First-principles data

* bcc In: MS2 (remark: doubtful) near-Fermi-level density of states (DOS, window half-width ≈ 0.4 eV) 0.487 states/eV per atom
* (112̄0) trigonal In₃AsSb₂ surface [P3m1, #156], 9.0 Å film: DFT-PBEsol specific surface energy 0.43 J/m2
* cubic K₃Bi [Fm3̄m, #225]: PBE0 theoretical VBM–CBM gap 1.33 eV
* (001) orthorhombic Ti₂HfCN₂ surface [Immm, #71], 13.9 Å film: DFT-PBE theoretical VBM–CBM gap 0.00 eV
* monoclinic Sn₂Pb₂Si₄C₅Ge₃ [Pm, #6]: r2SCAN+SOC theoretical VBM–CBM gap 0.00 eV
* orthorhombic HfZrO₄ [Cmmm, #65], bismuth on the zirconium site, 1 in 4: DFT-PBEsol (remark: doubtful) total spin moment per cell 0.499 μB, highest spin moment of any atom 0.101 μB
* hexagonal VTaSe₄ [P6̄m2, #187], under -0.8% of biaxial strain in the (0001) plane: PBE+D3(BJ) lattice constant a 3.348 Å, cell length c 12.13 Å
* trigonal Ga₃Al₃As₃SbP₂ [P31m, #157], tin on the gallium site, 1 in 9: mBJ theoretical largest energy gap near the Fermi level 1.485 eV, theoretical energy gap between occupied and unoccupied states 0.000 eV
* monoclinic In₃Ga₂P₃As₂ [Cm, #8], neutral indium vacancy (next to 4 P), 30-atom cell: hybrid DFT (HSE06) (remark: doubtful: the step to a band edge, which was taken from another method's bands, may not hold here) theoretical energy gap between occupied and unoccupied states 0.000 eV
* (110) tetragonal Ni₂ZnGa surface [P4/mmm, #123], 8.1 Å film: DFT-PBEsol mean NN distance 2.419 Å, film thickness (nucleus to nucleus) 6.481 Å, minimum interatomic distance 2.356 Å
* rhombohedral GeSb₂Se₄ [R3m, #160], neutral selenium vacancy (site 1 of 4), 28-atom cell, from the pure elements: vdW-DF-cx (remark: doubtful: it includes the strain energy of another functional's geometry) E_form 2.19 eV
* (010) monoclinic Cd₂Hg₃ZnTe₆ surface [Cm, #8], 20.2 Å film: DFT (LDA) specific surface energy 0.28 J/m2
* orthorhombic Na₂AgSb [Cmcm, #63], germanium on the antimony site, 25% Ge: DFT-PBE lattice constant a 9.313 Å, b 7.793 Å, cell length c 5.761 Å, average of the 2 shortest interatomic distances from the doping site 2.595 Å, lattice volume change on a per-atom basis -2.849 %
* rhombohedral InAlZnO₄ [R3m, #160]: SevenNet-l3i5 (machine-learned potential) average volume per atom 11.6 A^3/atom
* monoclinic ZrCl₄ [P2/c, #13]: PBE0 theoretical VBM–CBM gap 5.61 eV
* (010) orthorhombic Pd₂Pt₄Ge₃ surface [Amm2, #38], 17.4 Å film: PET-MAD-S 1.6 (machine-learned potential) specific surface energy 1.37 J/m2